First-principles data

[r²SCAN] AcPd3H (space group Pm-3m): formation energy = -0.5 eV/atom
[r²SCAN] YbRu2Ge2 (space group I4/mmm): formation energy = -0.6 eV/atom